## Al2 B2 Co3 (Cmmm)
DFT (r2SCAN) results
B–B nearest-neighbor distance: 1.76 angstrom
nearest-neighbour bond length d(Co–B): 2.12 angstrom
nearest-neighbour bond length d(Al–B): 2.29 angstrom
nearest-neighbour bond length d(Co–Al): 2.44 angstrom

## Co1 Ni4 Pt7 (P-1)
DFT (r2SCAN) results
nearest-neighbour bond length d(Ni–Pt): 2.60 angstrom
nearest-neighbour bond length d(Co–Pt): 2.65 angstrom

## Mg1 Rb1 Te3 Y1 (Cmcm)
r2SCAN+rVV10 results
nearest-neighbour bond length d(Mg–Te): 2.75 angstrom
nearest-neighbour bond length d(Y–Te): 3.11 angstrom
nearest-neighbour bond length d(Rb–Te): 3.65 angstrom

## Cl12 Cs4 Fe1 Sb1 (P4/mmm)
r2SCAN+U+rVV10 results
nearest-neighbour bond length d(Sb–Cl): 2.39 angstrom
nearest-neighbour bond length d(Fe–Cl): 2.41 angstrom
nearest-neighbour bond length d(Cs–Cl): 3.46 angstrom

## As2 Bi1 Ca2 (P4/mbm)
r2SCAN+rVV10 results
nearest-neighbour bond length d(Ca–As): 2.96 angstrom
nearest-neighbour bond length d(Bi–As): 3.00 angstrom

## Ag2 Br4 K1 Rb1 (I222)
r2SCAN+rVV10 results
nearest-neighbour bond length d(Ag–Br): 2.52 angstrom
nearest-neighbour bond length d(K–Br): 3.26 angstrom
nearest-neighbour bond length d(Rb–Br): 3.39 angstrom

## Br2 Cu4 O12 Pb1 Se4 (C2/c)
r2SCAN+U results
nearest-neighbour bond length d(Se–O): 1.68 angstrom
nearest-neighbour bond length d(Cu–O): 1.92 angstrom
nearest-neighbour bond length d(Pb–O): 2.61 angstrom
nearest-neighbour bond length d(Cu–Br): 2.94 angstrom

## Mn1 Ta1 Ti4 (C2/m)
DFT (r2SCAN) results
nearest-neighbour bond length d(Ti–Mn): 2.40 angstrom
nearest-neighbour bond length d(Ta–Mn): 2.72 angstrom

## Ba1 H6 Pt1 (R-3m)
DFT (r2SCAN) results
nearest-neighbour bond length d(Pt–H): 1.63 angstrom
nearest-neighbour bond length d(Ba–H): 2.82 angstrom

## Ba1 Cu1 Sr2 (Cmcm)
r2SCAN+rVV10 results
nearest-neighbour bond length d(Ba–Cu): 3.21 angstrom
nearest-neighbour bond length d(Sr–Cu): 3.22 angstrom

## Eu1 Hg1 S4 Sn1 (Ama2)
r2SCAN+rVV10 results
nearest-neighbour bond length d(Sn–S): 2.37 angstrom
nearest-neighbour bond length d(Hg–S): 2.45 angstrom
nearest-neighbour bond length d(Eu–S): 3.00 angstrom

## Cd1 F6 Na1 Sc1 (P4$_2$nm)
DFT (r2SCAN) results
nearest-neighbour bond length d(Sc–F): 2.02 angstrom
nearest-neighbour bond length d(Cd–F): 2.21 angstrom
nearest-neighbour bond length d(Na–F): 2.24 angstrom